Crystal & Space group & Theory & Formation energy [eV per atom] \\
\hline
Ga3AlSbAs3 & Pm & r2SCAN meta-GGA & -0.41 \\